Simulation summary

BaFeCoP2 in I-4m2; PBEsol; bulk modulus B0: 102 GPa